formula; case; theory; longest Ba bond length in the first coordination shell [angstrom]; strain perpendicular to the (010) plane [%]
orthorhombic BaTiO₃; -1.5% biaxial strain in the (010) plane; PBEsol; 2.868; 0.711